Computed values

compound, case, method, remark, result
reaction WCp2* → W(Cp)* + (Cp)* on W(110), -, harmonic transition-state theory on optB88-vdW//rev-vdW-DF2, the same calculation in rev-vdW-DF2 missed its lab check on barriers, "log₁₀ of the forward rate constant k_f (s⁻¹) at 200 °C 4.7; log₁₀ of the forward rate constant k_f (s⁻¹) at 300 °C 6.2; log₁₀ of the forward rate constant k_f (s⁻¹) at 400 °C 7.3; lg(k_rev/s⁻¹) at 300 °C, site-normalised, unit coverages 6.2"
the reaction Al(CH3CH(CH2)CH3)2I* → Al(CH3CH(CH2)CH3)I* + CH3CH(CH2)CH3* on Al-terminated Al3Ti(110), -, harmonic transition-state theory on RPBE//rev-vdW-DF2, "no saddle, as the path falls straight to the products", "log₁₀ of the forward rate constant k_f (s⁻¹) at 200 °C 12.6; log₁₀ of the forward rate constant k_f (s⁻¹) at 300 °C 12.6; log₁₀ of the forward rate constant k_f (s⁻¹) at 400 °C 12.6; lg(k_rev/s⁻¹) at 300 °C, site-normalised, unit coverages 7.2; log10 of the reactive sticking coefficient at 300 °C -6.5"
elementary step Mo(cyclo[CCHCHCHCH])(CO)2(NO)(ads) → Mo(CO)2(NO)(ads) + cyclo[CCHCHCHCH](ads) on the Mo(321) surface, -, harmonic transition-state theory on RPBE//rev-vdW-DF2, "the path may rise further; the barrier may be far too high, as the path may not begin at the reactant's lowest pose; only an estimate, as no saddle converged", "log₁₀ of the forward rate constant k_f (s⁻¹) at 200 °C -1.4; log₁₀ of the forward rate constant k_f (s⁻¹) at 300 °C 1.4; log₁₀ of the forward rate constant k_f (s⁻¹) at 400 °C 3.4; lg(k_rev/s⁻¹) at 300 °C, site-normalised, unit coverages -5.3"
the reaction CH2N* → CH2* + N* on Si-terminated NiSi2(111), -, harmonic transition-state theory on RPBE//rev-vdW-DF2, -, "log₁₀ of the forward rate constant k_f (s⁻¹) at 200 °C -6.5; log₁₀ of the forward rate constant k_f (s⁻¹) at 300 °C -3.2; log₁₀ of the forward rate constant k_f (s⁻¹) at 400 °C -0.9; lg(k_rev/s⁻¹) at 300 °C, site-normalised, unit coverages 7.1"
the reaction Al(Me-amd)(CH3)2* → Al(Me-amd)(CH3)* + CH3* on Al-terminated θ-CuAl2(001), "Me-amd: N,N'-dimethylacetamidinate", harmonic transition-state theory on rev-vdW-DF2, "this method missed its lab check on barriers; no saddle, as the path falls straight to the products", "log₁₀ of the forward rate constant k_f (s⁻¹) at 200 °C 8.2; log₁₀ of the forward rate constant k_f (s⁻¹) at 300 °C 8.7; log₁₀ of the forward rate constant k_f (s⁻¹) at 400 °C 9.1; lg(k_rev/s⁻¹) at 300 °C, site-normalised, unit coverages 7.2; log10 of the reactive sticking coefficient at 300 °C 0.0"
the reaction Al(CH3)Cl* → Al(CH3)* + Cl* on Al-terminated Al3Ta(110), -, harmonic transition-state theory on rev-vdW-DF2, this method missed its lab check on barriers, "log₁₀ of the forward rate constant k_f (s⁻¹) at 200 °C 8.5; log₁₀ of the forward rate constant k_f (s⁻¹) at 300 °C 9.5; log₁₀ of the forward rate constant k_f (s⁻¹) at 400 °C 10.2; lg(k_rev/s⁻¹) at 300 °C, site-normalised, unit coverages 13.1"
elementary step IrCl* → Ir* + Cl* on the (110) surface of IrAl with mixed Al/Ir termination, -, harmonic transition-state theory on rev-vdW-DF2, this method missed its lab check on barriers, "log₁₀ of the forward rate constant k_f (s⁻¹) at 200 °C 5.7; log₁₀ of the forward rate constant k_f (s⁻¹) at 300 °C 6.9; log₁₀ of the forward rate constant k_f (s⁻¹) at 400 °C 7.7; lg(k_rev/s⁻¹) at 300 °C, site-normalised, unit coverages 11.6"
reaction CH* → C* + H* on Si-terminated HfSi(210) (axes b < c < a), -, harmonic transition-state theory on rev-vdW-DF2, this method missed its lab check on barriers, log₁₀ of the forward rate constant k_f (s⁻¹) at 200 °C -3.8; log₁₀ of the forward rate constant k_f (s⁻¹) at 300 °C -0.9; log₁₀ of the forward rate constant k_f (s⁻¹) at 400 °C 1.2
reaction Mo((CH3)3CN)(N(CH3)2)* → Mo((CH3)3CN)* + N(CH3)2* on Si-terminated tetragonal MoSi2(112), -, harmonic transition-state theory on r²SCAN+rVV10//rev-vdW-DF2, "the same calculation in rev-vdW-DF2 missed its lab check on barriers; only an estimate, as no saddle converged", "log₁₀ of the forward rate constant k_f (s⁻¹) at 200 °C 3.1; log₁₀ of the forward rate constant k_f (s⁻¹) at 300 °C 4.8; log₁₀ of the forward rate constant k_f (s⁻¹) at 400 °C 6.0; lg(k_rev/s⁻¹) at 300 °C, site-normalised, unit coverages 4.8"
reaction AlI* → Al* + I* on Al-terminated γ-TiAl(110), -, harmonic transition-state theory on RPBE//rev-vdW-DF2, may include the slab's own magnetism, "log₁₀ of the forward rate constant k_f (s⁻¹) at 200 °C 3.9; log₁₀ of the forward rate constant k_f (s⁻¹) at 300 °C 5.4; log₁₀ of the forward rate constant k_f (s⁻¹) at 400 °C 6.5; lg(k_rev/s⁻¹) at 300 °C, site-normalised, unit coverages 12.5; log10 of the reactive sticking coefficient at 300 °C 0.0"
decomposition of adsorbed SiH3Br to adsorbed SiH2Br and adsorbed H on silicon-terminated TiSi(210) (indexed with b < c < a), -, harmonic transition-state theory on optB88-vdW//rev-vdW-DF2, the same calculation in rev-vdW-DF2 missed its lab check on barriers; it probably has a faster way to split, "log₁₀ of the forward rate constant k_f (s⁻¹) at 200 °C 11.8; log₁₀ of the forward rate constant k_f (s⁻¹) at 300 °C 12.1; log₁₀ of the forward rate constant k_f (s⁻¹) at 400 °C 12.3; lg(k_rev/s⁻¹) at 300 °C, site-normalised, unit coverages 11.6; log10 of the reactive sticking coefficient at 300 °C 0.0"
the reaction N(CH3)3* → CH3N(CH2)CH3* + H* on Ru(0001), -, harmonic transition-state theory on rev-vdW-DF2, this method missed its lab check on barriers, "log₁₀ of the forward rate constant k_f (s⁻¹) at 200 °C 7.4; log₁₀ of the forward rate constant k_f (s⁻¹) at 300 °C 8.4; log₁₀ of the forward rate constant k_f (s⁻¹) at 400 °C 9.0; lg(k_rev/s⁻¹) at 300 °C, site-normalised, unit coverages 4.0; log10 of the reactive sticking coefficient at 300 °C 0.0"